{"compound": "CF₂ on alpha-cristobalite SiO₂(101) bearing 4.9 surface Si-H bonds per nm²", "system": "coverage 0.61 per nm², reacted: CHF2 (with H from the surface, on Si)", "method": "HSE06-D3//r2SCAN+rVV10", "remark": "not checked against measurements; other products may be lower", "adsorption energy with surface reaction, referenced to the gas-phase molecule (exothermic negative) [eV]": -2.74}
{"compound": "atomic N adsorbed on chlorinated α-Al2O3(0001), with 5.1 terminal Cl and 5.1 bridging OH per nm²", "system": "coverage 0.73 per nm², reacted: NHCl (with HCl from the surface, on Al)", "method": "r2SCAN+rVV10", "remark": "not checked against measurements; other products may be lower", "adsorption energy with surface reaction, referenced to the gas-phase molecule (exothermic negative) [eV]": -1.89}
{"compound": "MoO₂Cl₂/Si(100)-(2×1)-Br (one Br bonded to each dimer atom)", "system": "coverage 0.85 per nm², reacted: MoO2Cl2Br (with Br from the surface, on Si)", "method": "ωB97M-V//r2SCAN+rVV10", "remark": "not checked against measurements; other products may be lower", "adsorption energy with surface reaction, referenced to the gas-phase molecule (exothermic negative) [eV]": -0.32}
{"compound": "AsH₃ on pristine TiN(111) with an outermost Ti layer", "system": "coverage 1.08 per nm², reacted: split into As (on Ti) and 3 × H (on Ti), 3 As-H bonds opened", "method": "RPBE", "remark": "the same calculation in r2SCAN+rVV10 missed its lab check; the slab's magnetism is unchecked; other products may be lower", "adsorption energy with surface reaction, referenced to the gas-phase molecule (exothermic negative) [eV]": -6.03}